Computed values

Within HSE06 hybrid DFT, the $\mathrm{Ta_{i}}$ defect in monoclinic hafnium dioxide (charge -2, spin 1/2, about C1 symmetry, nucleus: Hf with 7 O at 2.03 to 2.24 Å, 5.23 Å from the atom with the most spin) (remark: hardly checked against measurements for such a metal; this charge is never the stable one; the orbital term is left out, and may be large; the isotropic part lacks core polarization) is found to have a ¹⁷⁷Hf isotropic hyperfine parameter a$_{iso}$ of 23.4 MHz and a ¹⁷⁷Hf anisotropic hyperfine parameter b (A∥ = a + 2b) of 1.41 MHz.